First-principles data

Calculations on V_Ca in Zn3Ca3Te2O12 (Ia-3d) with r²SCAN with HSE06 band edges yield a unpaired electrons (charge +2) of 2, a unpaired electrons (charge +1) of 1, a unpaired electrons (charge 0) of 0.00, a unpaired electrons (charge -1) of 1 and a unpaired electrons (charge -2) of 0.00.

Calculations on V_Sb in AlSr3Sb3 (Cmce) (16g site at (0.16, 0.21, 0.62)) with r²SCAN+rVV10 with HSE06 band edges (remark: further charges may be stable) yield a unpaired electrons (charge +2) of 1 and a unpaired electrons (charge +1) of 0.00.